DFT results

r2SCAN+U run on CsTiO2 (space group I-42d) finished: magnetic moment per atom = 0.00 Bohr magnetons per atom
the study of adsorption in BEEF-vdW (on RPBE's structures) run on Mo16Ga5Al7B16 (space group Cmm2), (001)-oriented surface finished: BEEF-vdW uncertainty in the adsorption energy of CO = 0.16 eV
DFT (r2SCAN) run on HgBeTe2 (space group P-4m2) finished: heat of formation = -0.28 eV per atom
r2SCAN+rVV10 run on TlLaSe2 (space group R-3m) finished: heat of formation = -1.65 eV per atom